Computed values

| crystal | space group | system | method | remark | ΔE_sub [eV] |
|---|---|---|---|---|---|
| L12 Fe3Pt | - | Ru incorporated on the Pt sublattice, 1 in 8 | AM05 | doubtful: it includes the strain energy of another functional's geometry | 1.59 |
| Rb2TiBr6 | Fm-3m | Sb substituting for Ti, 1 in 4 | r²SCAN | - | 4.12 |